Simulation summary

tetragonal La2 Mn1 O4 in I4/mmm, #139 was studied in DFT (PBEsol), where its magnetic moment equals 0.00 μB/atom.